Calculated properties

| formula | space group | case | theory | remark | density of states within about 0.4 eV of the Fermi level [states/eV per atom] |
|---|---|---|---|---|---|
| Ir$_5$TiMg$_2$B$_2$ | P4/mbm, #127 | Cu$_\text{Ir}$ defect (4-fold site), on 1 of 20 sublattice sites | GGA-PBEsol | - | 0.239 |
| Nb3Te | Pm-3n | Br substituting for Te, 1 in 16 | r²SCAN | - | 0.520 |
| AgPd$_{14}$Hf | P4/mmm, #123 | - | r²SCAN | - | 1.048 |
| Sn$_5$In$_2$Ir$_5$ | I4mm, #107 | Ge$_\text{In}$ defect, on 1 of 6 sublattice sites | r²SCAN | doubtful: the average over energy may be far from the value at the Fermi level itself, and can even change the other way | 0.380 |
| MoNbSe$_3$Te | P$\bar{3}$m1, #164 | - | r2SCAN+rVV10 | - | 0.422 |
| MoNbN | P4/nmm, #129 | - | mBEEF | - | 0.308 |
| HfSi2 | C2/c | In substituting for Hf, 1 in 10 | HSE | - | 0.236 |
| Rh4NiSi2 | R-3m | neutral Rh vacancy (5-fold site), 28-atom cell | r²SCAN | - | 0.718 |